Calculated properties

With PET-OMat-S (machine-learned potential), we obtain for CrIr2Co (Pmmn) a bulk modulus B of 281 GPa.